[r²SCAN+rVV10] P21/m HfTe3(10-1) on R-3m SrCN2(01-12): smallest cross-interface atomic separation = 2.50 Å, interfacial dipole energy = 1.16 eV
[r²SCAN+rVV10] P-6m2 TaN(10-10) on Pnma GaO₂H(100): smallest cross-interface atomic separation = 2.14 Å, interfacial dipole energy = 0.132 eV
[r²SCAN+rVV10] P-3m1 TiSe₂(0001) on Fd-3m YIr₂(111): W_sep = 2.14 J/m^2, smallest cross-interface atomic separation = 2.32 Å, contact potential difference = 1.99 eV
[r²SCAN+rVV10 with HSE06 band edges] HfNI on InSe: conduction band step from InSe to HfNI = 0.179 eV
[r²SCAN+rVV10] Amm2 BaTiO₃(010) on Pca2₁ HfO₂(110): W_sep = 1.90 J/m^2, smallest cross-interface atomic separation = 1.83 Å, interfacial dipole energy = -0.0824 eV
[r²SCAN+rVV10 with HSE06 band edges] Fm-3m BaS(100) on a P6₃/mmc MoTe₂(0001) substrate: valence band step from MoTe₂ to BaS = -0.0249 eV, conduction band step from MoTe₂ to BaS = 1.83 eV
[r²SCAN+rVV10] Fm-3m Au(100) on P4₁2₁2 TeO₂(101) (remark: this method failed a lab check: work of separation): W_sep = 0.599 J/m^2
[r²SCAN+rVV10 with HSE06 band edges] Ama2 Sr2SnS4(100) on Pn-3m Cu2O(110): valence band step from Cu₂O to Sr₂SnS₄ = -2.27 eV, conduction band step from Cu₂O to Sr₂SnS₄ = -0.640 eV